[r2SCAN+rVV10] Co(acac)3 on α-Al2O3(0001) bearing 15.3 nm⁻² bridging OH, undissociated, 0.73 molecules/nm²: shortest non-bonded adsorbate H to surface O distance = 2.11 Å